| crystal | space group | system | theory | result |
|---|---|---|---|---|
| La4O4TeS | Cmmm, No. 65 | +0.8% isotropic strain within the (100) plane | DFT (PBEsol) | E_strained − E_unstrained 1.188 meV atom⁻¹; average in-plane normal stress (+ tensile, − compressive) 1.149 GPa |
| CdSnSb2 | I-42d, No. 122 | - | DFT (PBEsol) | lowest q = 0 optical phonon frequency ν_opt (minus sign if imaginary) 31.28 cm⁻¹ |